First-principles data

Task: estimate the transition-state theory on rev-vdW-DF2//r2SCAN+rVV10 (no better than guessing on published processes) result for the initial uptake of trichloro(cyclopentadienyl)hafnium with no inhibitor on bare Cu(111) vs. methylated a-SiO2 as a SiOCH model (2.8 nm⁻² Si-CH3, 1.4 nm⁻² OH) (partial pressure of the precursor: 10 Pa) (remark: this method missed its lab check on sticking probabilities; first steps on ideal surfaces, not a film's selectivity; one patch of a glass that a learned potential made; the limits are for a further step that takes 1 s or no time; the slab may have a lower form; this approach missed its lab check on selectivity).
Answer: lower bound on log10(r_uptake on Cu(111) / r_uptake on SiOCH) at 150 °C -6.9, lower bound on log10(r_uptake on Cu(111) / r_uptake on SiOCH) at 250 °C -7.8, lower bound on log10(r_uptake on Cu(111) / r_uptake on SiOCH) at 350 °C -8.5, upper limit of the log10 uptake-rate ratio Cu(111)/SiOCH at 150 °C 2.6, upper limit of the log10 uptake-rate ratio Cu(111)/SiOCH at 250 °C 2.7 and upper limit of the log10 uptake-rate ratio Cu(111)/SiOCH at 350 °C 2.4